Computed values

With HISS + transition-state theory with r²SCAN prefactors, we obtain for missing oxygen atom in an amorphous InGaZnO4 network quenched at 270 K/ps (S6 (168-atom structural model)) (remark: a learned potential made the glass; not checked against measurements) a log10 of the diffusivity's Arrhenius prefactor in cm²/s (charge +2, 100 to 400 °C) of -1.8.